Within PBEsol, trigonal ordered Hg0.5Zn0.5S0.75Se0.25 (P3m1, No. 156) is found to have a computed band gap E_g of 0.00 eV.
Within HSE06, In4PAsSb2 (Pmm2) (at 3 GPa) is found to have a computed band gap E_g of 0.59 eV.
trigonal InNi2PdSb (P3m1, No. 156) (pressurized to 7.5 GPa) was studied in AM05, where its computed band gap E_g equals 0.00 eV.
rhombohedral SrSiF6 (R-3, No. 148) was studied in mBEEF, where its computed band gap E_g equals 7.56 eV.
Within BEEF-vdW, orthorhombic InAl3AsBi3 (Amm2, No. 38) is found to have a computed band gap E_g of 0.00 eV.
triclinic LiCsTeBr5Cl (P1, No. 1) was studied in LDA, where its computed band gap E_g equals 2.57 eV.
Within HSE06, triclinic HgAgNaGeSSe3 (P1, No. 1) is found to have a computed band gap E_g of 1.21 eV.
Within LDA, Ba2AuN (R-3m) is found to have a computed band gap E_g of 0.53 eV.
Cu2TeI3Br3 (P1) was studied in DD-RSH-CAM, where its computed band gap E_g equals 2.28 eV.
tetragonal GeS2 (I-42d, No. 122) was studied in LDA, where its computed band gap E_g equals 2.38 eV. Experimentally, GeS2 (phase not stated) has a band gap of 3.4 eV.
NiCuSb2 (P-3m1) (-1% biaxial strain in the (11-20) plane) was studied in r2SCAN, where its computed band gap E_g equals 0.00 eV.
Hg3ZnS3Se (P3m1) (on the lattice of Cd3ZnS3Se) was studied in LDA+SOC, where its computed band gap E_g equals 0.00 eV.